## BaCu2SnSe4 [Ama2, no. 40], hole carriers
r2SCAN with spin–orbit coupling results
remark: The undoped crystal's own electrons and holes change the coefficient by 10 μV/K or more up to 10¹⁹ per cm³ at 900 K, and the second set's often at heavier doping and lower temperature too. Those values, of which some even have their sign reversed, hang on the gap, and on giving electrons and holes the same relaxation time. r2SCAN usually makes a gap too narrow. HSE06 gives these bands a gap of 1.50 eV
absolute Seebeck coefficient S(T = 300 K) at doping level N = 1e+18 cm⁻³: 631 uV/K
absolute Seebeck coefficient S(T = 300 K) at doping level N = 1e+19 cm⁻³: 433 uV/K
absolute Seebeck coefficient S(T = 300 K) at doping level N = 1e+20 cm⁻³: 241 uV/K
absolute Seebeck coefficient S(T = 300 K) at doping level N = 1e+21 cm⁻³: 90 uV/K

## cristobalite-like GeSe2 [I-42d], holes
r2SCAN with spin–orbit coupling results
absolute Seebeck coefficient S(T = 600 K) at doping level N = 1e+18 cm⁻³: 657 uV/K
absolute Seebeck coefficient S(T = 600 K) at doping level N = 1e+19 cm⁻³: 462 uV/K
absolute Seebeck coefficient S(T = 600 K) at doping level N = 1e+20 cm⁻³: 286 uV/K
absolute Seebeck coefficient S(T = 600 K) at doping level N = 1e+21 cm⁻³: 156 uV/K